{"formula": "orthorhombic CoAl2SO8", "sg": "Cmmm", "xc": "HSEsol", "maximum local spin moment [μB]": 0.865}
{"formula": "hexagonal NaPuCO5", "sg": "P63/mmc", "case": "+3.6% biaxial strain in the (11-20) plane", "xc": "LDA+U", "maximum local spin moment [μB]": 2.388}